Computed values

| crystal | symmetry | case | method | remark | result |
|---|---|---|---|---|---|
| a free-standing (011) film of 8 cation layers cut from monoclinic (P21/c) Hf0.5Zr0.5O2 | - | Hf and Zr in alternate planes, with 2 × (O replaced by 2 F) on each face per 38 Å² cell | r2SCAN+rVV10 | not checked against measurements | percentage change from bulk in the separation of cation layers 1 and 2 (labelled from the surface inwards, mean of upper and lower faces) 3.0 %; percentage change from bulk in the separation of cation layers 2 and 3 (labelled from the surface inwards, mean of upper and lower faces) -1.1 %; percentage change from bulk in the separation of cation layers 3 and 4 (labelled from the surface inwards, mean of upper and lower faces) 2.2 %; percentage change from bulk in the separation of cation layers 4 and 5 (labelled from the surface inwards, mean of upper and lower faces) -0.4 % |
| Pca2₁ ZrO2 with 6.25% Fe on cation sites, compensated by vacancies on 1.56% of O sites | - | stress-free, one quasi-random Zr30Fe2O63 cell, uniform polarization reversal with the polar and spacer layers swapping roles | DFT-LDA | not checked against measurements | ferroelectric switching energy barrier 36.5 meV per formula unit; ΔE between final and initial polarization states, E_final − E_initial, with dopants kept on their original sites 20.1 meV per formula unit; ½ΔP on switching, c-axis component 50.5 μC/cm2 |
| V_O–F complex near the a-Al2O3/a-InGaZnO4 interface | - | 2.0 Å into the amorphous Al2O3 from interface 2 | r²SCAN | one site in one model; a lower structure may be missing; not checked against measurements | binding energy versus interstitial F 4.2 Å into amorphous Al2O3, positive if bound, p-type limit with E_F at the a-InGaZnO4 VBM 1.58 eV; binding energy (positive if bound) relative to interstitial F 4.2 Å into the amorphous Al2O3, Fermi level at mid-gap of amorphous InGaZnO4 1.58 eV; F binding energy relative to interstitial F 4.2 Å into a-Al2O3, positive if bound, E_F at the CBM of a-InGaZnO4 1.58 eV |
| aqueous complexation reaction [In(H2O)6]³⁺ + C7H5N2⁻ = [In(C7H6N2)(OH)(H2O)4]²⁺ + H2O | - | ligand, in any protonation state: benzimidazole | ωB97M-V/C-PCM//B3LYP-D4 with no outer waters | the same calculation in ωB97M-V/SMD missed its lab check | binding constant expressed as log10 K at 25 °C 30.6 |
| gas-phase reaction SeH(OtBu) → SeH + OtBu | - | - | PBE0-D3(BJ) | not checked against measurements | bond dissociation enthalpy, ΔH_298 208.3 kJ/mol; reaction entropy ΔS_r (298 K, 1 bar) 151 J/(mol K) |
| Si(100)-(2×1), with one H on each dimer atom, then modified (H replaced by Cl: 6.8 per nm²) | - | recoil ejection of SiCl from the surface, kick along the outward normal to the group SiCl as a whole, which has 3 Si-Si bonds to the surface and whose Si lies 1.94 Å below the highest atom, 1.18 nm² cell at 0 K | r2SCAN molecular dynamics | not checked against measurements | estimated final outward KE of escaped SiCl following a recoil of 9.526 eV 0.24 eV |
| wurtzite GaN co-doped with Li (4.17% of cation sites) and Ti (8.33% of cation sites) | - | stress-free, one quasi-random Ga42Ti4Li2N48 cell, single domain | DFT-LDA | the same calculation in r2SCAN+rVV10 missed its lab check | d33 3.5 pm/V; d31 -1.7 pm/V; d15 -3.3 pm/V; d33,f piezo coefficient of a clamped thin film (c-axis direction) 2.44 pm/V |
| a-InGaZnO4 | - | In atom (bonded to 6 O; 3.39 Å from the defect) at interstitial H (charge -1; as a hydroxyl; nearest metals Zn at 2.3 Å, Zn at 2.5 Å, Zn at 2.6 Å, In at 2.7 Å and Ga at 3.3 Å) | HSE06 on r2SCAN geometries | such values missed their lab check, which had only other elements; a learned potential made the glass; it may ionize in a larger cell; metals trap two of the electrons, and in HSE06 such forms are almost never as stable as charge +1 | ¹¹⁵In quadrupolar coupling constant C_Q -112 MHz |
| alpha-GaN | - | interstitial W atom, charge +3, spin 1/2, about Cs symmetry, nucleus: Ga with 3 N at 1.94 to 1.95 Å, 1 W at 2.40 Å and 5 Ga at 2.48 to 2.56 Å, part of the defect, 2.4 Å from the atom with the most spin | HSE | the isotropic part lacks core polarization | isotropic hf interaction constant a of ⁶⁹Ga -512 MHz; Ga-69 dipolar hyperfine constant A_dip (A∥ = A_iso + 2A_dip) -11.6 MHz |
| HNEtMe adsorbed on Si0.5Ge0.5(100)-(2×1), with one H on each dimer atom | - | coverage 0.82 per nm², intact | RPBE-D3//r2SCAN+rVV10 | not checked against measurements; one random arrangement of the alloy | adsorption energy, defined as E(adsorbate/surface) − E(surface) − E(free adsorbate) -0.33 eV |
| the gas-phase dissociation VH → V + H | - | - | PBE0-D3(BJ)//ωB97X-D3(BJ) | not checked against measurements; a ground state's spin is unsure | 0 K bond dissociation energy 2.83 eV |
| (benzene)(1,3-cyclohexadiene)ruthenium adsorbed on bare Cu(111) | - | coverage 1.14 per nm², intact | r2SCAN+rVV10 | - | deformation energy of the surface 0.02 eV; energy cost of distorting the adsorbate from its free geometry to its adsorbed geometry 0.02 eV; adsorbate-surface interaction energy relative to the deformed fragments -0.98 eV; adsorption energy contribution from nonlocal vdW correlation -0.64 eV |
| hydroxylated m-ZrO2(-111) surface (4.5 bridging OH/nm²) | - | reaction C4H12NOSi* + H2O → C4H13NOSi + OH* at a full inhibitor layer of bis(dimethylamino)dimethylsilane (bound by SiMe2(NMe2)2 + H* → SiC4H12N* + C2H7N; 2.3 per nm²), 1.33 nm² cell, gas at 10 Pa | transition-state theory on optB88-vdW//r2SCAN+rVV10 | r2SCAN+rVV10 missed its lab check on layers' densities and losses; a higher saddle may lie on the way | base-10 logarithm of the per-site net rate in s⁻¹ at 150 °C, assuming no competing reactions -6.2; base-10 logarithm of the per-site net rate in s⁻¹ at 250 °C, assuming no competing reactions -4.5; base-10 logarithm of the per-site net rate in s⁻¹ at 350 °C, assuming no competing reactions -3.7; base-10 logarithm of the per-site net rate in s⁻¹ at 450 °C, assuming no competing reactions -3.1 |
| monoclinic HfO2 | - | Mo substituting for Hf, net spin 2 μB at charge 0 and 3 μB at charge -1 | r²SCAN | such barriers missed their lab check, and real ones can be far lower | classical electron trapping barrier from configuration-coordinate potential energy curves, defect charge 0 before capture 0.00 eV; electron capture barrier from Marcus theory (initial charge state 0) 0.00 eV |
| B1 MgO | - | B–F defect pair (B_Mg–F_O), charge +1, Cs symmetry, local vibrational mode: the highest of 3, mainly a stretch of O-B | r²SCAN | its lab check passed, but had no case like this | isotopic shift Δν in the harmonic approximation (¹⁰B relative to ¹¹B at the B atom of the defect) 26.8 cm-1; change in harmonic vibrational frequency on ¹⁸O labelling of one ¹⁶O lying 1.52 Å from the B of the defect -7.3 cm-1 |
| the gas-phase dissociative electron attachment e⁻ + As(SH) → As⁻ + SH | - | - | r2SCAN-D4//ωB97X-D3(BJ) | not checked against measurements | reaction threshold energy from thermochemistry at 0 K 1.76 eV |
| RhAl (CsCl prototype), Σ5 (310)[001] symmetric tilt GB, P on Rh site | - | one solute atom per 0.84 nm² | GGA-PBEsol | not checked against measurements; the solute relaxes over 1 Å off that site | E_seg,min (from a substitutional site in bulk RhAl, negative if bound) -2.35 eV |
| gas-phase dissociative ionization e⁻ + Rh(allyl)(CO)2 → Rh(allyl)(CO) + CO⁺ + 2 e⁻ | - | - | r2SCAN-D4//ωB97X-D3(BJ) | not checked against measurements | reaction threshold energy from thermochemistry at 0 K 16.00 eV |
| Nb(110) with 3.3 Cl/nm² on the terrace | - | etch step *NbOCl + *Cl → NbOCl2(g) (the Nb is an adatom, and takes Cl from the terrace), 1.23 nm² cell | rev-vdW-DF2//r2SCAN+rVV10 | not checked against measurements | activation energy 0.48 eV; reverse barrier height referenced to an intermediate 0.20 eV |
| interstitial O2 molecule in amorphous In-Ga-Zn oxide (In:Ga:Zn = 1:2:1) | - | charge -2, as a peroxide ion, with O bonded to Ga at 2.05 Å, In at 2.29 Å, and O bonded to Ga at 1.95 Å, Ga at 2.14 Å | r²SCAN | a learned potential made the glass | bond length d(O-O) 1.472 Å; highest harmonic vibrational frequency of the defect atoms (host fixed) 879 cm-1; mean QTAIM charge of those O atoms -0.71 e |
| WC | P-6m2 | interstitial Co atom | optB86b-vdW on r2SCAN geometries | not checked against measurements | heat of solution of Co from bulk cobalt 5.54 eV |
| aqueous conversion of [Ba(C2H4O7P2)(H2O)6]²⁻ (distorted capped square antiprismatic, singlet, ligand bound by 3 phosphoryl O, protonated at alcohol O) to [Ba(C2H4O7P2)(H2O)5]²⁻ (dodecahedral, singlet, ligand bound by 3 phosphoryl O, protonated at alcohol O) | - | balanced by liquid water; ligand, in any protonation state: 1-hydroxyethane-1,1-diphosphonate | LC-ωPBE-D3(BJ)/SMD//B3LYP-D4 with no outer waters | not checked against measurements | change in standard Gibbs free energy at 25 °C 9.9 kJ/mol |
| gas-phase reaction InMe3(NCMe) → InMe3 + MeCN | - | NCMe: acetonitrile | CCSD(T)//PBE0-D3(BJ) | - | bond dissociation enthalpy, ΔH_298 43.0 kJ/mol |
| P-4m2 phase of Si3Ge with aluminum substituted for 6.25% of its germanium atoms (7.5×10²⁰ dopants per cm³) | - | ordered alloy, periodic array of neutral dopants, at the undoped r2SCAN lattice, no spin-orbit coupling | HSE06 on r2SCAN geometries | this method missed its lab check | theoretical change in the gap between the host-like VBM and CBM on doping -0.066 eV |